DFT results

reaction TaI* + H* → Ta* + HI* on Al-terminated Al$_3$Ta(110) by rev-vdW-DF2 => breaking Ta-I bond distance at the TS 5.64 Å, I-H separation at the saddle point for the nascent bond 1.68 Å, abs(ν$_{imag}$) at the TS, rigid slab 118 cm-1, net atomic Bader charges summed over the adsorbate in the transition state -0.56 e, ΔZPE‡ (forward) -0.04 eV
TaI$_2$* → TaI* + I* on the Si-terminated TaSi$_2$(10-12) surface by rev-vdW-DF2 => breaking Ta-I bond distance at the TS 3.42 Å, abs(ν$_{imag}$) at the TS, rigid slab 57 cm-1, net atomic Bader charges summed over the adsorbate in the transition state 0.17 e, ΔZPE‡ (forward) -0.01 eV
Ta(NH$_3$)I$_2$(ads) → Ta(NH$_3$)I(ads) + I(ads) on ε-TaN(10-11) (N termination) by rev-vdW-DF2 => breaking Ta-I bond distance at the TS 3.30 Å, abs(ν$_{imag}$) at the TS, rigid slab 17 cm-1, net atomic Bader charges summed over the adsorbate in the transition state 0.29 e, ΔZPE‡ (forward) -0.01 eV